{"formula": "trigonal PdAg2", "sg": "P-3m1, #164", "case": "cell parameters taken from PdZn2", "xc": "SevenNet-0 (machine-learned potential)", "remark": "without LO-TO splitting", "highest phonon wavenumber at q = 0 (without LO–TO splitting) [cm^-1]": 248}
{"formula": "monoclinic Ga2SSe2", "sg": "Cm, #8", "xc": "GGA-PBEsol", "remark": "without LO-TO splitting", "highest phonon wavenumber at q = 0 (without LO–TO splitting) [cm^-1]": 325}